DFT results

PBE0 run on La2Sn2O7 in Fd-3m finished: computed smallest valence-to-conduction band gap at the same k-point = 5.195 eV [experiment: band gap 4.3 eV (pyrochlore)]
PBEsol run on Sn2Mg2SSe3 in P3m1, on the lattice of Pb2Mg2SSe3 finished: computed smallest valence-to-conduction band gap at the same k-point = 1.190 eV